Simulation summary

[DFT-LDA] shandite-type Ni3Sn2S2 (space group R-3m), As substituting for Sn (8-fold site), 12.5% As (remark: doubtful): DOS within ~0.4 eV of E_F = 0.480 states/eV per atom
[DFT (PBE)] TiSiGe (space group F222), (110) surface, 6.4 Å film: average nearest-neighbour interatomic distance = 2.482 angstrom, film thickness measured between the outermost atomic centers = 6.040 angstrom, shortest nearest-neighbor distance = 2.436 angstrom
[PW91] Li6Hf2O7 (space group #15) (remark: doubtful: it includes the strain energy of another functional's geometry): formation enthalpy = -2.65 eV/atom
[r2SCAN+rVV10] NbWSe4 (space group C2/m), sheet, 2 layers: E_vac − E_F = 5.59 eV
[DFT (PBEsol)] ordered Sn0.25Si0.75 (space group #12), (110)-oriented surface, H-passivated thin film, t = 3.9 Å: electron affinity χ = 2.84 eV
[DFT (PBE)] GaNbSi2 (space group P21), (001) surface, 10.0 Å film: E_vac − E_F = 4.46 eV
[DFT (PBEsol)] Cd6S5Se (space group #156), V_S (q = 0) center (site 1 of 5), 36-atom supercell, referenced to the pure elements: E_f = 2.80 eV
[MACE-MPA-0 (machine-learned potential)] BaSrHf6O12 (space group R3m): stiffness matrix element C44 = 6.58 GPa, largest normal-mode wavenumber at the simulation cell's Brillouin-zone center = 573.1 1/cm, formation energy referenced to the R3m phases of BaHf3O6 and SrHf3O6 = 8.017 meV per atom, ν_H = 0.403